With r2SCAN with HSE06 band edges, we obtain for Ba on Si's site in HfSiO4 (I41/amd) (remark: a charge may not be stable; the host's gap may be too narrow; the carriers probably lie mostly on the host's atoms) a charge-state transition level (+3/+2) referenced to the VBM of 0.91 eV, a charge-state transition level (+3/+2) under the CBM of 6.34 eV, a charge-state transition level (+2/+1) referenced to the VBM of 0.93 eV and a charge-state transition level (+2/+1) under the CBM of 6.32 eV.